Calculated properties

Compound; Case; Theory; Remark; ¹⁷O QCC (C_Q) [MHz]
a-InGaZnO4 cooled at a rate of 270 × 10¹² K/s; O atom (bonded to 2 Ga and 1 Zn at 1.81 to 1.97 Å), defect-free, quenched sample 8; HSE06 on r²SCAN geometries; "such values missed their lab check; a learned potential made the glass"; 5.21